{"compound": "Si(100)-(2×1), with one OH and one H on each dimer, and every OH on the same side of the row", "system": "reaction O-[C3H9Si]* + MoO2Cl2 → O-MoOCl2(O[C3H9Si])* at a full inhibitor layer of (dimethylamino)trimethylsilane (bound by SiMe3(NMe2) + H* → SiC3H9* + C2H7N; 3.4 per nm²), 1.18 nm² cell", "method": "r2SCAN+rVV10", "reacting Si-O distance at the transition state (shorter of two) [Å]": 1.69, "reacting Si-O distance at the transition state (longer of two) [Å]": 2.93, "reacting Mo-O distance at the transition state [Å]": 2.98}
{"compound": "amorphous Al2O3 surface with an OH density of 7.2 nm⁻²", "system": "reaction O-[C6H15Si]* + MoO2Cl2 → O-MoOCl2(O[C6H15Si])* at a full inhibitor layer of butyl(dimethylamino)dimethylsilane (bound by SiMe2(nBu)(NMe2) + H* → SiC6H15* + C2H7N; 2.7 per nm²), 1.11 nm² supercell", "method": "r2SCAN+rVV10", "remark": "an unconfirmed saddle; one patch of a glass that a learned potential made; the slab has a lower form", "reacting Si-O distance at the transition state (shorter of two) [Å]": 1.65, "reacting Si-O distance at the transition state (longer of two) [Å]": 3.16, "reacting Mo-O distance at the transition state [Å]": 2.89}
{"compound": "amorphous SiO2 with 4.1 OH per nm²", "system": "reaction O-[C4H12NSi]* + Hf(OtBu)4 → O-Hf(OtBu)3* + [C4H12NSi]OtBu (Hf(OtBu)4 = tetrakis(tert-butoxo)hafnium) at a full inhibitor layer of bis(dimethylamino)dimethylsilane (bound by SiMe2(NMe2)2 + H* → SiC4H12N* + C2H7N; 2.1 per nm²), 1.45 nm² cell", "method": "r2SCAN+rVV10", "remark": "one patch of a glass that a learned potential made; the slab has a lower form", "reacting Si-O distance at the transition state (shorter of two) [Å]": 1.76, "reacting Si-O distance at the transition state (longer of two) [Å]": 2.09, "reacting Hf-O distance at the transition state (shorter of two) [Å]": 2.30, "reacting Hf-O distance at the transition state (longer of two) [Å]": 3.12}
{"compound": "a-Si3N4 with 4.3 NH2/nm² and 4.3 NH/nm²", "system": "reaction N-[C3H7Cl2Si]* + MoO2Cl2 → N-MoOCl2(O[C3H7Cl2Si])* at a full inhibitor layer of trichloro(propyl)silane (bound by Si(nPr)Cl3 + H* → SiC3H7Cl2* + HCl; 2.6 per nm²), 1.16 nm² supercell", "method": "r2SCAN+rVV10", "remark": "one patch of a glass that a learned potential made; the slab has a lower form", "reacting Si-O distance at the transition state [Å]": 1.68, "reacting Mo-N distance at the transition state [Å]": 2.14, "reacting Si-N distance at the transition state [Å]": 2.30}
{"compound": "amorphous TiO2 surface with an OH density of 4.1 nm⁻²", "system": "reaction O-[C4H12NSi]* + MoO2Cl2 → O-MoOCl2(O[C4H12NSi])* at a full inhibitor layer of bis(dimethylamino)dimethylsilane (bound by SiMe2(NMe2)2 + H* → SiC4H12N* + C2H7N; 2.0 per nm²), less one molecule per cell,, 1.46 nm² supercell", "method": "r2SCAN+rVV10", "remark": "one patch of a glass that a learned potential made", "reacting Si-O distance at the transition state (shorter of two) [Å]": 1.80, "reacting Si-O distance at the transition state (longer of two) [Å]": 2.01, "reacting Mo-O distance at the transition state [Å]": 2.03}
{"compound": "amorphous HfO2 surface with an OH density of 6.7 nm⁻²", "system": "reaction O-[C4H12NSi]* + HfCp(OMe)3 → O-Hf(C5H5)(OMe)2* + [C4H12NSi]OMe (HfCp(OMe)3 = (cyclopentadienyl)trimethoxohafnium) at a full inhibitor layer of bis(dimethylamino)dimethylsilane (bound by SiMe2(NMe2)2 + H* → SiC4H12N* + C2H7N; 1.7 per nm²), less one molecule per cell,, 1.19 nm² supercell", "method": "r2SCAN+rVV10", "remark": "one patch of a glass that a learned potential made", "reacting Si-O distance at the transition state (shorter of two) [Å]": 1.78, "reacting Si-O distance at the transition state (longer of two) [Å]": 2.25, "reacting Hf-O distance at the transition state (shorter of two) [Å]": 2.08, "reacting Hf-O distance at the transition state (longer of two) [Å]": 2.21}